DFT results

With PET-OMat-S (machine-learned potential), we obtain for FeCo2Pd (P4mm) (remark: without LO-TO splitting) a highest zone-center phonon of 245 cm⁻¹.
Calculations on In2GaSb3 (I-4m2) with PET-OMat-S (machine-learned potential) (remark: without LO-TO splitting) yield a highest zone-center phonon of 190 cm⁻¹.
With PET-MAD-S 1.6 (machine-learned potential), we obtain for TaWMoSi6 (Fmm2) (remark: without LO-TO splitting) a highest zone-center phonon of 412 cm⁻¹.
With DFT-PBE, we obtain for RuFe2Ni (P4/mmm) (remark: without LO-TO splitting) a highest zone-center phonon of 236 cm⁻¹.
Calculations on TaVRu2 (P4/mmm) with PET-MAD-S 1.6 (machine-learned potential) (remark: without LO-TO splitting) yield a highest zone-center phonon of 287 cm⁻¹.
Calculations on CoAuAl3 (P3m1) with PET-OMat-S (machine-learned potential) (remark: without LO-TO splitting) yield a highest zone-center phonon of 352 cm⁻¹.
With DFT-PBE, we obtain for Ni3Cu2Al5 (P4/mmm) (remark: without LO-TO splitting) a highest zone-center phonon of 346 cm⁻¹.
Calculations on Zr3MoN4 (P-6m2) with MACE-MPA-0 (machine-learned potential) (remark: without LO-TO splitting) yield a highest zone-center phonon of 551 cm⁻¹.
Calculations on Mo2AsP (Pmc21) with PET-OMat-S (machine-learned potential) (remark: without LO-TO splitting) yield a highest zone-center phonon of 374 cm⁻¹.
With DFT-PBEsol, we obtain for InGaSb2 (P3m1) (remark: without LO-TO splitting) a highest zone-center phonon of 204 cm⁻¹.
Calculations on HfW2CrN2 (P4mm) with DFT (LDA) (remark: without LO-TO splitting) yield a highest zone-center phonon of 654 cm⁻¹.
Calculations on Pb4S2SeTe (R3m) with DFT-PBE (remark: without LO-TO splitting) yield a highest zone-center phonon of 211 cm⁻¹.
With DFT-PBE, we obtain for La4S5O (Cm) (remark: without LO-TO splitting) a highest zone-center phonon of 432 cm⁻¹.
With DFT-PBE, we obtain for Hf6C5 (C2/m) (remark: without LO-TO splitting) a highest zone-center phonon of 666 cm⁻¹.
Calculations on AgCuS2 (P21/c) with PET-OMat-S (machine-learned potential) (remark: doubtful: it relaxed to a cell whose proportions differ from the given one's by over 8%; without LO-TO splitting) yield a highest zone-center phonon of 334 cm⁻¹.
Calculations on HfZrSnSe6 (P312) with PET-OMat-S+D3(BJ) (machine-learned potential) (remark: without LO-TO splitting) yield a highest zone-center phonon of 236 cm⁻¹.